Computed values

When the V_Pt–I complex in platinum dialuminide [Fm-3m, #225] (I adjacent to 8 Al, relative to the defect-free crystal and gas-phase I2, pure Pt as reservoir for the removed Pt) is calculated with RPBE on rescaled r²SCAN geometries (remark: not checked against measurements), the solution energy without ZPE correction is 3.50 eV and the energy of dissolution (r2SCAN ZPVE included) is 3.51 eV.

When Be_i in amorphous TiB2 (inserted into the largest voids, then relaxed, average over sites) is calculated with RPBE on r²SCAN geometries (remark: not checked against measurements; a learned potential made the glass; the glass settled further at some sites), the solution energy relative to bulk Be is -0.06 eV.

When the V_Ir–Cl complex in iridium oxide [P4_2/mnm, #136] (Cl coordinated by 4 O, vacancy formation energy included, Cl from HCl releasing H2, removed Ir referenced to elemental Ir) is calculated with r2SCAN (remark: not checked against measurements), the solution energy without ZPE correction is 7.10 eV and the zero-point-corrected energy of solution ΔE_sol is 7.10 eV.

We ran optB86b-vdW on r²SCAN geometries on Sn replacing Ta (Sn(Ta)) in tantalum disilicide [P6_222, #180] (element-rich limits at μi = μi(pure element) or where a vacancy formation energy reaches zero, other compounds neglected) (remark: not checked against measurements) and found that its defect formation energy of dissolved Sn, Ta-rich chemical potentials, bulk Sn reference is 5.33 eV and its defect formation energy of dissolved Sn, Si-rich chemical potentials, bulk Sn reference is 3.97 eV.

We ran PBEsol on rescaled r²SCAN geometries on vacancy-trapped bromine in aluminum [Fm-3m, #225] (relative to the vacancy-free host, Br adjacent to 12 Al, HBr as Br source and H2 as by-product) (remark: not checked against measurements) and found that its solution energy without ZPE correction is 1.99 eV and its energy of dissolution (r2SCAN ZPVE included) is 1.98 eV.

We ran RPBE on rescaled r²SCAN geometries on the V_Al–Br complex in Ru2Al3 [I4/mmm, #139] (lowest-energy Al site, Br coordinated by 5 Ru and 5 Al, vacancy formation energy included, Br referenced to Br2 gas and Al to the pure element) (remark: not checked against measurements) and found that its solution energy without ZPE correction is 3.51 eV and its energy of dissolution (r2SCAN ZPVE included) is 3.54 eV.

We ran r2SCAN on an extra W atom in ordinary-density amorphous SiO2 built by bond switching (net charge +1, Fermi energy at midgap, cell average over ground-state sites) (remark: not checked against measurements; the glass is a bond-switching model) and found that its solution energy relative to bulk W is 5.82 eV and its solution energy relative to an isolated W atom is -2.10 eV.

When Zr replacing Ni (Zr(Ni)) in trinickel silicide [Pm-3m, #221] (element-rich limits at μi = μi(pure element) or where a vacancy formation energy reaches zero, other compounds neglected) is calculated with optB86b-vdW on r²SCAN geometries (remark: not checked against measurements), the defect formation energy of dissolved Zr, Ni-rich chemical potentials, bulk Zr reference is 0.82 eV and the defect formation energy of dissolved Zr, Si-rich chemical potentials, bulk Zr reference is 0.21 eV.